Q: What does PET-OMAD, Reuss's bound at 300 K (on a structure that the potential relaxed and DFT didn't) give for SrBrCl (space group P-62m)?
A: The Reuss bulk modulus at 300 K from a machine-learning interatomic potential is 34 GPa.

Q: What does r2SCAN meta-GGA give for Rh2FeGa (space group Fm-3m)?
A: The largest atom-resolved magnetic moment is 3.42 μ_B, the μ_0M_s is 0.97 T, the spin polarization ratio at the Fermi energy (absolute value) is 76 % and the lowest energy among non-FM spin configurations, referenced to FM is 38.4 meV per magnetic atom.

Task: estimate the r2SCAN+rVV10 result for Tl2Pb(SeO4)2 (space group R-3m) (remark: without LO-TO splitting).
Answer: highest optical phonon frequency at Γ 866 cm^-1

Q: What does r2SCAN+rVV10 give for Ga2OF2 (space group C2/c)?
A: The formation energy per atom is -2.1 eV/atom.

Task: estimate the r2SCAN+rVV10 result for Cs2SrCdBr6 (space group I4/m).
Answer: calculated VBM–CBM gap 3.9 eV

Q: What does DFT (PBEsol) give for Tm2ZnGa3 (space group P3m1)?
A: The average linear CTE at 300 K from full quasi-harmonic PBEsol calculations is 16.5 ppm/K, the PBEsol percentage of the other modes' thermal expansion cancelled at 300 K by phonons that stiffen on expansion is 0.0 % and the mismatch of mean α_L(300 K) with 21 × 10⁻⁶ K⁻¹ (DFT-PBEsol) is 5.8 ppm/K.

Q: What does r2SCAN+rVV10 give for TeO2 (space group Fdd2)?
A: The formation energy per atom is -1.1 eV/atom.
Measurements on TeO2 (P41212) find a formation enthalpy of -77.3 kcal/mol, or -1.12 eV/atom (298 K).

Q: What does r2SCAN meta-GGA give for Th2RuN3 (space group Immm)?
A: The formation energy per atom is -1.4 eV/atom.

Task: estimate the r2SCAN+rVV10 result for Y2C2HCl (space group C2/m).
Answer: V/N 16 Å³ per atom

Task: estimate the r2SCAN meta-GGA result for ZnH2C4O6 (space group C2).
Answer: net magnetization 0.0 μ_B/atom

Task: estimate the the Bethe-Salpeter equation (on r2SCAN's bands) result for ordered BaGe2.5Si1.5O9 (space group P-6).
Answer: total oscillator strength of the lowest bright exciton 0.96 per nm³, singlet–triplet energy gap ΔE_ST 211.2 meV, oscillator strength of the first bright exciton along its strongest polarization direction 1.4 per nm³, S_1 exciton binding energy (BSE) 0.767 eV, energy offset ΔE of the lowest optically bright exciton from the lowest singlet state 355 meV and E(first non-dark singlet) − E(S_1) 52 meV

Task: estimate the HSE06 hybrid DFT result for celestine (SrSO4) (space group Pnma).
Answer: net magnetization 0.0 μ_B/atom

Q: What does r2SCAN meta-GGA give for BiAsTe2Se (space group R3m)?
A: The high-frequency dielectric constant is 29.66.

Q: What does r2SCAN+rVV10 give for NiAs-type PtPb?
A: The largest principal value of the plasma frequency tensor is 7.59 eV and the range of the plasma energy ħω_p over all directions (highest minus lowest) is 2.14 eV.

Task: estimate the HSE06 hybrid DFT result for Ag3P16I3 (space group Pmn21).
Answer: calculated E_g^dir 1.03 eV and calculated band gap with SOC 1.03 eV

Task: estimate the Boltzmann equation in r2SCAN result for CaZnF4 (space group I41/a) (temperature: 300).
Answer: average κ_L (r2SCAN, 300 K) 2.23 W/m·K, r2SCAN BTE phonon thermal conductivity κ_ph in the direction of poorest heat conduction at 300 K 1.77 W/m·K, max-to-min anisotropy ratio of the phonon thermal conductivity at 300 K from r²SCAN BTE calculations 1.39, mean phonon Γ/ω at 300 K (r2SCAN BTE) 6.1 % and wave-like tunneling fraction of the lattice thermal conductivity at 300 K from the Boltzmann transport equation with r2SCAN 27 %